BaPbNCl (space group Pmm2, no. 25)
functional: r2SCAN+rVV10
E_form: -0.78 eV per atom

YLuFe2In4 (space group Amm2)
functional: GGA-PBEsol
E_form: -0.18 eV per atom

HfTiSi2C4 (space group P3m1)
functional: LDA
remark: doubtful: it includes the strain energy of another functional's geometry
E_form: -0.11 eV per atom

Hf2VIn (space group P4/mmm)
functional: MACE-MPA-0 (machine-learned potential)
E_form: -0.08 eV per atom

Ba₂RuBiO₆ (space group Fm3̄m, no. 225)
functional: r2SCAN+rVV10
remark: not the ground state; doubtful: it includes the strain energy of another functional's geometry
E_form: -2.15 eV per atom

NbPt₆Sn (space group P4/mmm, no. 123)
functional: r²SCAN
E_form: -0.52 eV per atom

ZnIn₄P₄S (space group R3m, no. 160)
functional: SevenNet-0 (machine-learned potential)
E_form: -0.30 eV per atom

WHf₂O₆ (space group C2, no. 5)
functional: GGA-PBEsol
remark: doubtful
E_form: -2.53 eV per atom